Crystal, Symmetry, Case, Functional, Remark, Result
Ti5In, -, "(010) film, about 12 Å thick, with Sc for the outermost Ti", PBEsol, -, work function 3.72 eV
Mg3Rh4Ti, R-3m, -, PET-MAD-S 1.6 (machine-learned potential), -, volume 14.5 Å³ per atom
AgAlS2, Pna21, -, PET-OMat-S (machine-learned potential), -, energy of formation -0.77 eV per atom
Pu2TaRh9, P-3m1, "(0001) surface, 20.4 Å film", PBEsol, -, density of states within about 0.2 eV of the Fermi level 2.959 states/eV per atom
6H-BaFeO3, -, "substitutional S impurity at the O site (site 2 of 2), 1 in 18", vdW-DF, -, density of states within about 0.4 eV of the Fermi level 0.261 states/eV per atom; spin polarisation near the Fermi level -78.76 %; net spin moment of the cell 19.95 μB; largest spin moment on one atom 3.570 μB
AlCu2LaMg, I-4m2, -, r2SCAN, -, density of states within about 0.2 eV of the Fermi level 0.766 states/eV per atom
Co6FeNiPd2, Amm2, -, EAM (force field), -, bulk modulus 172 GPa
ordered In0.2Ga0.8Sb, I-4, "substitutional Si impurity at the Ga site, 1 in 12", r²SCAN+rVV10, doubtful: it includes the strain energy of another functional's geometry, substitution energy 1.53 eV
Zr2Hf4SeS, Amm2, -, HSE06, -, bulk modulus 129 GPa
CaF5Zn, C2/c, "substitutional Al impurity at the Zn site, 1 in 4", HSE06, -, density of states within about 0.4 eV of the Fermi level 0.272 states/eV per atom
orthorhombic CoO3Yb, -, -, PBEsol, 4f levels left out, calculated band gap 0.39 eV
Br12GeHf2Sn, C2/m, -, HSE06, doubtful: it includes the strain energy of another functional's geometry, energy of mixing from SnHfBr6 and GeHfBr6 in the C2/m structure 0.641 meV/atom